| Compound | Symmetry | Case | Theory | Remark | Result | expt. |
|---|---|---|---|---|---|---|
| CuIn$_{3}$As$_{2}$Se$_{2}$ | No. 6 | - | r2SCAN+rVV10 | - | density 5.67 g/cc; energy relative to competing phases 21 meV per atom; energy of cohesion 3.38 eV per atom | - |
| ThCuSn | No. 109 | - | DFT (PBE) | - | density 9.52 g/cc; energy relative to competing phases 14 meV per atom; energy of cohesion 4.77 eV per atom; N(E$_{F}$) 0.82 per eV per atom | - |
| LuCuO$_{2}$ | No. 194 | - | r2SCANh | - | net magnetic moment μ 0.00 μ_B/atom | - |
| Sr2AgZn2P3 | P-3m1 | - | DFT (r2SCAN) | - | density 4.83 g/cc; energy relative to competing phases 31 meV per atom; energy of cohesion 3.27 eV per atom; N(E$_{F}$) 0.03 per eV per atom | - |
| RbTl$_{3}$(CO$_{3}$)Cl$_{2}$ | No. 6 | - | r2SCAN+rVV10 | - | formation energy from the elements -1.42 eV per atom | - |
| GaSe$_{6}$Br$_{3}$ | No. 12 | - | r2SCAN+D4 | - | atomic volume 34.0 Å^3/atom | - |
| Rh$_{3}$Ge | No. 221 | - | DFT (r2SCAN) | - | density 11.44 g/cc; energy relative to competing phases 148 meV per atom; energy of cohesion 5.25 eV per atom; N(E$_{F}$) 1.18 per eV per atom | - |
| Ca4La2CTe5 | P-3m1 | - | hybrid DFT (HSE06) | - | theoretical E$_{g}$^dir 0.85 eV | - |
| Tl$_{3}$NiO$_{6}$ | No. 36 | - | r2SCAN+U | - | atomic volume 13.4 Å^3/atom | - |
| tantalum dioxyfluoride | No. 123 | - | DFT (r2SCAN) | - | atomic volume 15.1 Å^3/atom | - |
| NaTcO$_{3}$ | No. 62 | - | DFT (r2SCAN) | - | absolute spin polarisation at the Fermi level 0.0 % | - |
| LiScSi$_{2}$O$_{6}$ | No. 60 | - | DFT (r2SCAN) | - | ε$_{∞}$ (r2SCAN) 2.97 | - |
| KNbSe$_{3}$ | No. 4 | - | DFT (r2SCAN) | - | density 4.32 g/cc; energy relative to competing phases 21 meV per atom; energy of cohesion 4.07 eV per atom; N(E$_{F}$) 0.05 per eV per atom | - |
| Zr$_{3}$Ta$_{5}$V$_{16}$ | No. 215 | - | DFT (r2SCAN) | - | bulk modulus 166 GPa | - |
| lanthanum hydroxide | No. 1 | - | r2SCAN+D4 | - | density 4.37 g/cc; energy relative to competing phases 83 meV per atom | La(OH)3 (hexagonal, P63/m): density = 4.45 g/cm³ |
| NiPd$_{4}$Cu$_{3}$ | No. 229 | - | DFT (r2SCAN) | - | density 10.64 g/cc | - |
| Ti$_{5}$Sb$_{3}$Se | No. 193 | - | DFT (r2SCAN) | the magnetic order is undecided | maximum local magnetic moment 0.09 Bohr magnetons; magnetization 0.02 T; absolute spin polarisation at the Fermi level 10 %; ferromagnetic stabilization energy relative to the lowest competing magnetic order 1 meV per magnetic atom | - |
| IrBe | No. 221 | - | DFT (PBE) | - | G 134.2 GPa; elastic modulus 343 GPa | - |
| NdC4SeF | P1, No. 1 | - | r2SCAN+rVV10 | - | atomic volume 14.5 Å^3/atom | - |
| FeBe | Pm-3m | - | DFT (PBE) | - | maximum local magnetic moment 1.71 Bohr magnetons; magnetization 1.07 T; absolute spin polarisation at the Fermi level 77 %; ferromagnetic stabilization energy relative to the lowest competing magnetic order 42 meV per magnetic atom | - |
| Ni2TaGa | Fm-3m | - | DFT (r2SCAN) | - | G 51 GPa; elastic modulus 142 GPa | - |
| SrAu2Br8 | C2/m | - | rev-vdW-DF2 | - | theoretical energy gap 0.00 eV | - |
| Cu2BeAl2S5 | C222 | - | DFT (PBE) | - | atomic volume 17.9 Å^3/atom | - |
| Cd$_{2}$Ni$_{3}$O$_{5}$ | No. 166 | start: HSE06 | G₀W₀@HSE06 | - | HSE06+G0W0 band gap 2.27 eV; G0W0/HSE06 lowest spin-allowed direct bandgap 2.27 eV; energy separation between spin-up and spin-down conduction band minima from one-shot GW on HSE06 0.10 eV; valence band edge spin splitting (HSE06+G0W0) 0.29 eV | - |
| Zn$_{3}$CoScO$_{6}$ | No. 160 | - | r2SCAN+U | - | net magnetic moment μ 0.00 μ_B/atom | - |
| KNp$_{2}$Se$_{6}$ | No. 71 | - | r2SCAN+rVV10 | - | density 6.53 g/cc; energy relative to competing phases -32 meV per atom; energy of cohesion 4.40 eV per atom; N(E$_{F}$) 0.38 per eV per atom | - |
| GeI | No. 164 | - | hybrid DFT (HSE06) | - | theoretical energy gap 0.00 eV | - |
| MgV$_{2}$N$_{4}$ | No. 164 | - | r2SCAN+rVV10 | - | theoretical energy gap 0.30 eV | - |
| K2MnBr6 | Fm-3m | - | r2SCAN+rVV10 | - | density 3.89 g/cc; energy relative to competing phases -30 meV per atom; energy of cohesion 2.93 eV per atom | - |
| YAcS3 | Pnma | - | DFT (r2SCAN) | - | atomic volume 24.6 Å^3/atom | - |
| TlFeBr$_{4}$ | No. 52 | - | r2SCAN+rVV10 | - | Tl s character of the valence band edge 17 % | - |
| Ba$_{2}$CdAs$_{2}$ | No. 36 | - | hybrid DFT (HSE06) | - | formation energy from the elements -1.09 eV per atom | - |